V3MnFe2 (P-3m1), double counting: fixed, bands: pbesol, kelvin: 600
functional: PBEsol+DMFT at 600 K with a fixed double counting, paramagnetic
DMFT bandgap Eg in the PM phase: 0.0 eV
mass renormalisation factor within DMFT: 2.09
Sommerfeld coefficient γ per formula unit from DMFT: 76.4 mJ/(mol K²)
largest persistent on-site moment along one axis in the paramagnetic DMFT solution: 1.00 Bohr magnetons
largest DMFT instantaneous on-site magnetic moment (z component): 2.00 Bohr magnetons